Calculated properties

ZnAg2SiSe4 (C2, No. 5), chemically ordered, C2 by LDA → calculated band gap 0.0 eV
K3Au3Sb2 (R-3m), on the lattice of Rb3Au3Sb2 by PBE → calculated band gap 1.1 eV